First-principles data

## Ca1 Nb2 O6 (space group C2/m)
PET-OMAD-S (machine-learned potential) results
bulk elastic modulus: 96 GPa

## Ag2ZnSnTe4 (space group I-42m)
PET-OMat-S (machine-learned potential) results
bulk elastic modulus: 38 GPa

## As1 Cl5 Fr2 O1 (space group I4mm)
PET-MAD-S 1.6 (machine-learned potential) results
bulk elastic modulus: 21 GPa

## Hg1 Na2 S1 Se3 Sn1 (space group Cm)
r2SCAN results
bulk elastic modulus: 30 GPa